Computed values

A defect pair of O-site N and La-site Ge in hexagonal La₂O₃ (charge state 0, 4-coordinated O site, C1 but close to Cs symmetry) was studied in PBEsol at r2SCAN's lattice, where its nitrogen–germanium bond distance in the defect center equals 1.802 Å.